Computed values

Q: What does HISS give for Fe6ZnSi in P4/mmm (remark: doubtful: the run may have ended in a false, metastable or unconverged electronic or spin state; without LO-TO splitting)?
A: The ω_max(Γ) is 335 cm^-1.

Task: estimate the r2SCAN result for Si5GeSn4 in R3m, rhombohedral (2 GPa) (remark: without LO-TO splitting).
Answer: ω_max(Γ) 472 cm^-1

Q: What does PBEsol give for CrTiSi3C5 in P3m1, trigonal (-0.5% equibiaxial strain in (0001)) (remark: without LO-TO splitting)?
A: The ω_max(Γ) is 820 cm^-1.

Q: What does r2SCAN give for Rb2MgSnSe4 in I-4 (remark: without LO-TO splitting)?
A: The ω_max(Γ) is 298 cm^-1.

Q: What does PBEsol give for IrPd3Zn4 in P4/mmm, tetragonal (remark: without LO-TO splitting)?
A: The ω_max(Γ) is 221 cm^-1.

Q: What does HSE06 give for beta-WB (remark: without LO-TO splitting)?
A: The ω_max(Γ) is 670 cm^-1.

Q: What does PBEsol give for NbMoN in P4/nmm, tetragonal (+1% equibiaxial strain in (001)) (remark: without LO-TO splitting)?
A: The ω_max(Γ) is 598 cm^-1.

Q: What does HISS give for Li2InAlS2Se2 in P1, triclinic (remark: without LO-TO splitting)?
A: The ω_max(Γ) is 439 cm^-1.

Task: estimate the PBEsol result for LuScIn2N4 in I4/mmm, tetragonal (8 GPa) (remark: without LO-TO splitting).
Answer: ω_max(Γ) 516 cm^-1

Q: What does PBEsol give for Ge3C in P-3m1, trigonal (remark: without LO-TO splitting)?
A: The ω_max(Γ) is 897 cm^-1.

Q: What does PBEsol give for SrLaAu2Sb2 in P-3m1, trigonal (remark: without LO-TO splitting)?
A: The ω_max(Γ) is 163 cm^-1.

Q: What does r2SCAN give for GeSi5 in Imm2 (remark: without LO-TO splitting)?
A: The ω_max(Γ) is 509 cm^-1.